DFT results

crystal; system; theory; remark; guest harm. vib. freq. (7th highest, glass fixed) [1/cm]; guest harm. vib. freq. (8th highest, glass fixed) [1/cm]
ordinary-density a-SiO2 constructed with a bond-switching algorithm; one H2O molecule, TS geometry at one supercell's bottleneck, centred 2.47 Å from the nearest atom of the empty host, with a closest H–O contact of 1.75 Å; r2SCAN+rVV10; "the glass is a bond-switching model; a lower path may be missing"; 240; 120